When NaAl2S3I in Cm, #8 ((001) plane strained biaxially by -2.25%, remaining dimensions unchanged) is calculated with mBEEF (remark: doubtful: the cell may not be fully relaxed), the strain energy is 7.889 meV per atom and the ⟨σ∥⟩ (tension positive) is -1.885 GPa.